First-principles data

## GB diffusion of Ru in fcc Rh, Σ9 (221)[1-10] symmetric tilt boundary
RPBE results
remark: the same calculation in r2SCAN missed its lab check; not relaxed in its magnetic state
solute segregation energy from the preferred site in bulk rhodium (negative for binding): -0.04 eV

## diffusion of Hf along the coincidence interface between Rh(111) and Ti-terminated TiN(111), matched at 16:13 surface cells, rotated by 13.9°, TiN strained by -0.4% and -0.4%
DFT (r2SCAN) results
remark: this method missed its lab check; an idealized interface; metastable, as the host can rebuild around the defect
solute segregation energy from the preferred site in bulk rhodium (negative for binding): 0.08 eV